ωB97M-V/SMD//B3LYP-D4 gives aqueous-phase scission of the tungsten–oxygen bond in WO2(OH)-OWO2OH (a molecular model for WO3) by the OH⁻ ion (no further explicit waters, etchant at 1 mol/L, hydrolysis) (remark: this method missed its lab check; includes the metal's uptake of water; the metal may hold too few waters; with so few waters the separated reactants lie too high, so the etchant seems too reactive; forms with a further bridge, which can be much lower, were left out) a relative Gibbs energy of the pre-reactive complex (25 °C, separated reactants as zero) of -138.5 kJ/mol, a free energy barrier to W–O bond breaking measured from the isolated reactants at 25 °C of -122.2 kJ/mol and a relative Gibbs energy of the post-reaction complex (25 °C, separated reactants as zero) of -123.9 kJ/mol.

LC-ωPBE-D3(BJ)/SMD//B3LYP-D4 predicts that aqueous silicon–hydrogen bond oxidation in the SiH(SiH3)2–H cluster model of Si with HOCl as the oxidizer (one-step oxidation, [etchant] = 1 M, 3 extra explicit H2O) (remark: this method missed its lab check) has a relative Gibbs energy of the pre-reactive complex (25 °C, separated reactants as zero) of 28.8 kJ/mol, a Gibbs energy of the transition state relative to the separated reactants (Si-O forms, H-O forms, Si-H breaks, O-Cl breaks and 2 H transfers, 25 °C) of 173.2 kJ/mol and a relative Gibbs energy of the post-reaction complex (25 °C, separated reactants as zero) of -322.1 kJ/mol.